First-principles data

* InGa3Te4 (P3m1, trigonal): DFT-HSE06 calculated min. direct gap 1.24 eV, calculated band-gap energy (incl. SOC) 0.78 eV
* Mg4V2O9 (P-3c1): DFT-r2SCAN calculated min. direct gap 2.37 eV
* LiNbO3-type MgTiO3 (R3c): DFT-HSE06 calculated min. direct gap 5.39 eV, calculated density 3.94 g/cm³, ΔE vs. competing phases 24 meV per atom; vs expt.: MgTiO3 (R-3): density = 3.85 g/cm³; MgTiO3 (geikielite, R-3): band gap = 3.7 eV
* Hf2V2O9 (Cmce, orthorhombic): DFT-HSE06 calculated min. direct gap 4.59 eV, calculated band-gap energy (incl. SOC) 4.42 eV
* Ti(IO3)4 (P-1, triclinic): DFT-HSE06 calculated min. direct gap 3.84 eV
* PbO2 (P-3m1, trigonal): DFT-HSE06 calculated min. direct gap 1.80 eV
* Zn2Ti3O8 (P63mc, hexagonal): DFT-HSE06 calculated min. direct gap 4.20 eV, calculated density 4.71 g/cm³, ΔE vs. competing phases 48 meV per atom; vs expt.: ZnTi1.5O4 (alloy, spinel, Fd-3m): density = 4.52 g/cm³ (X-ray density)
* Sr5Ca2Mg4O5N4 (R3m): DFT-HSE06 calculated min. direct gap 3.43 eV
* PbGe4O10 (Pnnm): DFT-HSE06 calculated min. direct gap 2.40 eV, calculated band-gap energy (incl. SOC) 2.42 eV
* Zn5O4S (I-4, tetragonal): DFT-HSE06 calculated min. direct gap 2.50 eV
* SnWO4 (Pnna, orthorhombic): DFT-HSE06 calculated min. direct gap 1.99 eV, calculated band-gap energy (incl. SOC) 1.89 eV; vs expt.: band gap = 1.7 eV (α, approximate); SnWO4 (β, cubic, P213): band gap = 2.6 eV
* CdHfO3 (Pnma): DFT-HSE06 calculated min. direct gap 4.05 eV